Simulation summary

When Y3Pd4 in R-3 (under 4 GPa pressure) is calculated with GGA-PBE, the a-axis lattice constant is 13.08 Å, the unit-cell edge length c is 5.701 Å, the ρ is 8.169 g/cm³, the average nearest-neighbor distance is 2.843 Å, the shortest bond length from Y to its first coordination sphere is 2.842 Å and the first-shell Y bond distance (max.) is 3.425 Å.
We ran rev-vdW-DF2 on WMo3Te8 in Imm2 and found that its a-axis lattice constant is 3.535 Å, its unit-cell parameter b is 28.14 Å, its unit-cell edge length c is 6.123 Å, its ρ is 8.139 g/cm³, its average nearest-neighbor distance is 2.732 Å and its shortest bond length from Te to its first coordination sphere is 2.731 Å.
When Pb2MnHgO4 in P4/mmm (under 2.5 GPa pressure) is calculated with GGA-PBE, the a-axis lattice constant is 3.729 Å, the unit-cell edge length c is 9.614 Å, the ρ is 9.117 g/cm³, the average nearest-neighbor distance is 2.200 Å, the shortest bond length from Hg to its first coordination sphere is 2.880 Å and the first-shell Hg bond distance (max.) is 2.880 Å.
When CdSnSbBi in Pmm2 (-1% biaxial strain in the (100) plane) is calculated with rev-vdW-DF2, the a-axis lattice constant is 4.520 Å, the unit-cell parameter b is 5.506 Å, the unit-cell edge length c is 4.565 Å, the ρ is 8.213 g/cm³, the average nearest-neighbor distance is 3.053 Å and the shortest bond length from Sn to its first coordination sphere is 3.015 Å.
When TaMo2N3 in P-3m1 (at 9 GPa) is calculated with r²SCAN, the a-axis lattice constant is 3.097 Å, the unit-cell edge length c is 7.306 Å, the ρ is 11.35 g/cm³, the average nearest-neighbor distance is 2.153 Å, the shortest bond length from N to its first coordination sphere is 2.136 Å and the first-shell N bond distance (max.) is 2.199 Å.
We ran GGA-PBEsol on Hf3Ge3N8 in R-3m and found that its a-axis lattice constant is 6.147 Å, its unit-cell edge length c is 14.89 Å, its ρ is 8.847 g/cm³ and its average nearest-neighbor distance is 1.971 Å.
We ran GGA-PBE on TiSiO4 in Cmmm and found that its a-axis lattice constant is 6.294 Å, its unit-cell parameter b is 6.360 Å, its unit-cell edge length c is 2.802 Å, its ρ is 4.143 g/cm³, its average nearest-neighbor distance is 1.840 Å and its shortest bond length from Ti to its first coordination sphere is 1.924 Å.
When Mg2SnGeO4 in Cm is calculated with rev-vdW-DF2, the a-axis lattice constant is 4.385 Å, the unit-cell parameter b is 4.312 Å, the unit-cell edge length c is 11.01 Å, the ρ is 4.851 g/cm³, the average nearest-neighbor distance is 2.054 Å and the conventional unit-cell parameter β is 90.96 degrees.
We ran LDA on Hf2ZrTiO8 in P-4m2 ((001) plane strained biaxially by +1.6%) and found that its a-axis lattice constant is 3.968 Å, its unit-cell edge length c is 10.03 Å, its ρ is 6.562 g/cm³, its average nearest-neighbor distance is 2.010 Å, its shortest bond length from Zr to its first coordination sphere is 2.051 Å and its out-of-plane strain ε⊥ for the (001) orientation is -1.984 %.
When Hg2O in Pn-3m (under 0.5 GPa pressure) is calculated with r²SCAN, the a-axis lattice constant is 5.175 Å, the ρ is 9.995 g/cm³, the average nearest-neighbor distance is 2.241 Å, the shortest bond length from Hg to its first coordination sphere is 2.241 Å, the first-shell Hg bond distance (max.) is 2.241 Å and the volume change is -0.957 %.
We ran GGA-PBE on HfMo5CN5 in P3m1 and found that its a-axis lattice constant is 2.903 Å, its unit-cell edge length c is 17.18 Å, its ρ is 9.805 g/cm³ and its average nearest-neighbor distance is 2.191 Å.
We ran PBE+D3(BJ) on Si5C3 in R3m (under 1 GPa pressure) and found that its a-axis lattice constant is 2.712 Å, its unit-cell edge length c is 42.24 Å, its ρ is 3.268 g/cm³, its average nearest-neighbor distance is 1.877 Å, its shortest bond length from Si to its first coordination sphere is 1.761 Å and its first-shell Si bond distance (max.) is 2.777 Å.
We ran LDA on BaFCl in F-43m and found that its a-axis lattice constant is 6.739 Å, its ρ is 4.161 g/cm³, its average nearest-neighbor distance is 2.918 Å, its shortest bond length from Ba to its first coordination sphere is 2.918 Å and its first-shell Ba bond distance (max.) is 2.918 Å. Experiment gives BaFCl (tetragonal, P4/nmm) a density of 4.51 g/cm³ (291 K).
We ran PBE+U on LiMnTiO4 in C2/c and found that its a-axis lattice constant is 8.287 Å, its unit-cell parameter b is 8.307 Å, its unit-cell edge length c is 6.011 Å and its conventional unit-cell parameter β is 132.4 degrees.
When Ca2HfZrS6 in R3 is calculated with GGA-PBE, the a-axis lattice constant is 6.798 Å, the unit-cell edge length c is 17.93 Å, the ρ is 3.765 g/cm³, the average nearest-neighbor distance is 2.604 Å, the shortest bond length from Ca to its first coordination sphere is 2.731 Å and the first-shell Ca bond distance (max.) is 2.919 Å.
When Li5FeGe2O8 in C2 is calculated with PBE+U, the a-axis lattice constant is 7.585 Å, the unit-cell parameter b is 7.619 Å, the unit-cell edge length c is 6.404 Å and the conventional unit-cell parameter β is 90.20 degrees.
When Al3As2Sb in Imm2 is calculated with GGA-PBEsol, the a-axis lattice constant is 4.134 Å, the unit-cell parameter b is 12.39 Å, the unit-cell edge length c is 5.835 Å, the ρ is 3.918 g/cm³, the average nearest-neighbor distance is 2.492 Å and the shortest bond length from Sb to its first coordination sphere is 2.627 Å.
We ran r²SCAN on InGaAl2As2Sb2 in Pm ((001) plane strained biaxially by -2.4%) and found that its a-axis lattice constant is 7.200 Å, its unit-cell parameter b is 4.156 Å, its unit-cell edge length c is 7.471 Å, its ρ is 4.952 g/cm³, its average nearest-neighbor distance is 2.534 Å and its shortest bond length from Al to its first coordination sphere is 2.495 Å.
When In2GaBAs4 in I-4 is calculated with GGA-PBEsol, the a-axis lattice constant is 5.689 Å, the unit-cell edge length c is 11.05 Å, the ρ is 5.662 g/cm³, the average nearest-neighbor distance is 2.281 Å, the shortest bond length from As to its first coordination sphere is 2.104 Å and the first-shell As bond distance (max.) is 2.104 Å.
We ran GGA-PBE on rocksalt HfN and found that its a-axis lattice constant is 4.544 Å, its ρ is 13.63 g/cm³ and its average nearest-neighbor distance is 2.272 Å. Measurements on it find a = 4.518 Å (fcc) and a density of 14 g/cm³ (theoretical density).
When Y6ScInN8 in P2/m ((001) plane strained biaxially by +0.5%) is calculated with GGA-PBE, the a-axis lattice constant is 5.977 Å, the unit-cell parameter b is 3.442 Å, the unit-cell edge length c is 11.23 Å, the ρ is 5.873 g/cm³, the average nearest-neighbor distance is 2.401 Å and the shortest bond length from N to its first coordination sphere is 2.346 Å.
When an ultrathin sheet of VNbS4 (uniaxial ε = -2% along the shortest lattice translation) is calculated with GGA-PBE, the a-axis lattice constant is 3.216 Å, the unit-cell parameter b is 5.703 Å, the average nearest-neighbor distance is 2.407 Å, the thickness t measured between outermost atomic centres is 3.117 Å, the shortest bond length from S to its first coordination sphere is 2.390 Å and the first-shell S bond distance (max.) is 2.459 Å.
When EuRu4P2 in P42/mnm is calculated with PBE+U, the a-axis lattice constant is 7.552 Å and the unit-cell edge length c is 3.803 Å.
We ran GGA-PBEsol on α-KHF2 (-1.5% uniaxial deformation along [110]) and found that its a-axis lattice constant is 5.588 Å, its unit-cell edge length c is 6.770 Å, its ρ is 2.454 g/cm³, its average nearest-neighbor distance is 1.541 Å, its shortest bond length from H to its first coordination sphere is 1.146 Å and its first-shell H bond distance (max.) is 1.148 Å. Measurements on unstrained KHF2 (tetragonal, I4/mcm) find a = 5.681, c = 6.824 Å and a density of 2.37 g/cm³ (298 K).